With HSE06 hybrid DFT, we obtain for the point defect Hf_{Mo} in C11b MoGe2 (1 in 16) an electronic DOS in a window of about ±0.4 eV centered on the Fermi energy of 0.194 states/eV per atom.
With r2SCAN meta-GGA, we obtain for the (110) surface of OsRuP4 (P2/m) (7.5 Å film) a surface formation energy of 1.70 J m-2.
Calculations on a neutral Zn vacancy (site 3 of 3) in ScAu4Zn3 (P4/mmm) (32-atom cell, from the pure elements) with GGA-PBEsol yield a formation energy E_f of 0.72 eV.
Calculations on the (1 1 0) surface plane of tetragonal Y5P4S (I4/m) (12.5 Å film) with r2SCAN meta-GGA yield an electronic DOS in a window of about ±0.2 eV centered on the Fermi energy of 0.183 states/eV per atom.
Calculations on As substituting for O (site 6 of 8) in LaTiNO2 (P1) (6.25% As) with GGA-PBEsol yield a theoretical maximum gap around the Fermi energy of 0.624 eV and a theoretical energy of the lowest unoccupied state relative to the highest occupied state of 0.169 eV.
With r2SCAN meta-GGA, we obtain for the (1 0 0) surface plane of tetragonal Np2Rh2In (P4/mbm) (3.7 Å film) an electronic DOS in a window of about ±0.2 eV centered on the Fermi energy of 0.651 states/eV per atom, a spin polarisation of the electronic states near the Fermi level of 8.45 % and a highest spin moment of any atom of 3.619 μB.
Calculations on tetragonal La2Ir4CoAs3 (P-4m2) with r2SCAN+rVV10 yield an electronic DOS in a window of about ±0.4 eV centered on the Fermi energy of 0.469 states/eV per atom, a spin polarisation of the electronic states near the Fermi level of -14.00 % and a highest spin moment of any atom of 2.127 μB.
Calculations on the (11-20) surface plane of trigonal Ga2PSb (P3m1) (8.1 Å film) with r2SCAN meta-GGA yield an average distance from each atom to its closest neighbor of 2.432 Å, a height difference between the highest and lowest nuclei in the film of 7.162 Å and a minimum atomic pair distance r_min of 2.281 Å.
With HSE06 hybrid DFT, we obtain for orthorhombic TaW2Sn (Ama2) (remark: doubtful: it includes the strain energy of another functional's geometry) an alloy formation enthalpy from the Pm-3n parent compounds W3Sn and Ta3Sn of -80.44 meV atom⁻¹.
Calculations on the (1 1 0) surface plane of tetragonal RuPtNi2Al2 (P4mm) (9.9 Å film) with optB86b-vdW (remark: doubtful: it includes the strain energy of another functional's geometry) yield a surface formation energy of 2.10 J m-2.
With rVV10, we obtain for a nanosheet of tetragonal CoTe (P4/nmm) (2 layers) a WF of 4.24 eV.
With GGA-PBEsol, we obtain for the point defect Sb_{Ta} in trigonal TaSi4C5 (P3m1) (1 in 4) an electronic DOS in a window of about ±0.4 eV centered on the Fermi energy of 0.212 states/eV per atom.
With HSE12s, we obtain for a neutral C interstitial in ZrNb4CrC6 (P2/m) (24-atom cell) (remark: not the ground state) an electronic DOS in a window of about ±0.4 eV centered on the Fermi energy of 0.255 states/eV per atom, a spin polarisation of the electronic states near the Fermi level of 2.17 %, a total spin magnetic moment of the cell of 4.624 μB and a highest spin moment of any atom of 2.365 μB.
With GGA-PBEsol, we obtain for tetragonal FePt2Zn (P4/mmm) (remark: without LO-TO splitting) a highest Γ-point phonon frequency of 261 cm⁻¹.
With HSE06 hybrid DFT, we obtain for the (0 0 1) surface plane of tetragonal YNi4As2 (P42/mnm) (5.6 Å film) a theoretical band-gap energy of 0.00 eV.
With HSE06 hybrid DFT, we obtain for Ta4Nb3WIr2 (Amm2) an electronic DOS in a window of about ±0.4 eV centered on the Fermi energy of 0.467 states/eV per atom and an alloy formation enthalpy from the I4/mmm parent compounds Ta2W2Ir and Ta2Nb2Ir of -23.31 meV atom⁻¹.